gaseous HfF4(NH3), name: amminetetrafluorohafnium; CCSD(T)//ωB97X-D3(BJ) (remark: not checked against measurements); ionisation energy (vertical): 13.27 eV; adiabatic ionisation potential (AIP) for forming the cation as weakly bound fragments: 10.53 eV
gaseous Ru(PhEt)(C4H6), name: (butadiene)(ethylbenzene)ruthenium; B2GP-PLYP-D3(BJ)//ωB97X-D3(BJ) (remark: not checked against measurements); ionisation energy (vertical): 7.07 eV; adiabatic ionisation potential (AIP): 6.48 eV
gaseous ZrCl3(OSiH3), name: trichloro(siloxo)zirconium; PBE0-D3(BJ)//ωB97X-D3(BJ) (remark: not checked against measurements); ionisation energy (vertical): 11.01 eV; adiabatic ionisation potential (AIP): 10.69 eV; vertical EA: 0.51 eV; adiabatic electron affinity E$_{ea}$: 1.23 eV; first VDE of the corresponding monoanion: 2.12 eV
gaseous AlHMe, name: hydrido(methyl)aluminium; ωB97M-V//ωB97X-D3(BJ) (remark: not checked against measurements); ionisation energy (vertical): 7.26 eV; vertical EA: 0.63 eV; adiabatic electron affinity E$_{ea}$: 0.97 eV; first VDE of the corresponding monoanion: 1.21 eV